DFT results

## silicon-doped AlP (F-43m) with a dopant concentration of 7.6×10²⁰ atoms/cm³ (3.12% of the phosphorus replaced), periodically repeated neutral impurity with -43m point symmetry, at the pure host's r2SCAN lattice constants, SOC not included
HSE06 on r²SCAN geometries results
remark: not checked against measurements; another form is close in energy, and other methods may prefer it; its carriers are neither clearly free nor bound; the valence band edge is ill-defined
calculated mean energy of the minority-spin impurity band in the gap (above the valence band edge): 0.38 eV
calculated bottom of the minority-spin impurity band in the gap (above the valence band edge): 0.20 eV
calculated top of the minority-spin impurity band in the gap (above the valence band edge): 0.46 eV
filling of the minority-spin impurity band in the gap: 50 %
share on Si of the minority-spin impurity band in the gap: 22 %
share on Si's neighbors of the minority-spin impurity band in the gap: 16 %